r2SCAN+rVV10 predicts that a free-standing (111) film of 5 cation layers cut from non-polar orthorhombic (Pbcn) HfO2 (indexed on a 4.9 × 5.7 × 5.2 Å cell, at -1.5% biaxial strain, bare) (remark: not checked against measurements; it may have no barrier to the lower form; only metastable) has a ⟨d<sub>M</sub>–O⟩ for μ_2-O at the lower-E<sub>vac</sub> surface of 1.99 Å, an avg. O Bader charge (bound to 2 cations, lower-E<sub>vac</sub> face) of -1.27 e, a ⟨d<sub>M</sub>–O⟩ for μ_3-O at the lower-E<sub>vac</sub> surface of 2.13 Å, an avg. O Bader charge (bound to 3 cations, lower-E<sub>vac</sub> face) of -1.33 e, a ⟨d<sub>M</sub>–O⟩ for μ_4-O at the lower-E<sub>vac</sub> surface of 2.21 Å and an avg. O Bader charge (bound to 4 cations, lower-E<sub>vac</sub> face) of -1.34 e.